crystal & functional & remark & enthalpy barrier at 298 K with respect to the free reactants on the singlet potential energy surface [kJ mol⁻¹] \\
\hline
gas-phase conversion of WO(CH$_3$O)F$_3$ to WO(CH$_3$O)$_2$F$_2$ via protonolysis by CH$_3$OH with release of HF & ωB97M-V//ωB97X-D3(BJ) & this method missed its lab check on activation energies; the saddle lies below the separated products & -12.4 \\